Simulation summary

1. Zr5Mo intermetallic in #2: HSE06 DOS within ~0.4 eV of EF 0.956 states/eV per atom
2. PdAgO3 in Cmmm: PBEsol+DMFT largest paramagnetic-state d-shell local moment at long times 0.028 Bohr magnetons, largest instantaneous d-shell magnetic moment 1.142 Bohr magnetons
3. Sc2GaSn3 in I41/amd: PET-MAD-S 1.6 (machine-learned potential) bulk modulus B0 62 GPa
4. Ba2H2Se in #164, V_H×, 30-atom cell, chemical potentials of the pure elements: r2SCAN formation energy 1.12 eV
5. Mn3Cr5Fe3Si5 in R3m: PBEsol (remark: doubtful) DOS within ~0.4 eV of EF 0.893 states/eV per atom, spin polarisation near the Fermi level 43.27 %, largest on-site spin moment 2.063 Bohr magnetons
6. ZnSnO3 in Pnc2, (010) surface, 15.6 Å film: HISS electron affinity 3.95 eV
7. ScInZnSe3 in Cmcm, neutral In vacancy, 36-atom cell, from the pure elements: LDA formation energy 0.76 eV
8. RuPdGa2 in P4/mmm, (110) surface, 8.6 Å film: LDA work function 4.94 eV
9. titanium copper oxide (Ti4Cu2O) in #227, Zr_Ti (6-fold site), site fraction 1/16: PBEsol DOS within ~0.4 eV of EF 0.879 states/eV per atom, spin polarisation near the Fermi level -2.21 %, total spin magnetic moment of the cell 1.35 Bohr magnetons, largest on-site spin moment 0.085 Bohr magnetons
10. RuCu2Al3 in P4/mmm, (110) surface, 12.8 Å film: PBEsol surface energy σ 1.64 J/m^2
11. ScMoO2 in R-3m, (11-20) surface, 6.0 Å film: MACE-MPA-0 (machine-learned potential) surface energy σ 0.70 J/m^2
12. Mg6Pt5Ag intermetallic in #10, (001) surface plane, d_slab = 6.8 Å: HISS work function 4.35 eV
13. SrCa3Ge2 in Pmc21: PET-OMat-S (machine-learned potential) Voigt–Reuss–Hill shear modulus 20.16 GPa, E_VRH 50.18 GPa, Hill-averaged Poisson ratio 0.244, polycrystalline longitudinal sound velocity 4.257 km/s, transverse sound velocity vt of the polycrystalline aggregate 2.476 km/s, Debye temperature (elastic) 264.0 K
14. BeCd4S3Se2 in #5: PET-OMAD-S+D3(BJ) (machine-learned potential) average volume per atom 22.7 Å³ per atom
15. BMg3N3 in #123, (110) surface plane, d_slab = 8.7 Å: optB88-vdW (remark: doubtful: it includes the strain energy of another functional's geometry) surface energy σ 0.88 J/m^2
16. Nb3MoRu2 intermetallic, (010)-cut slab, ≈13-Å-thick layer, film plane {110} in the underlying cubic frame, outermost Ru exchanged for Ni: BLYP DOS within ~0.2 eV of EF 0.966 states/eV per atom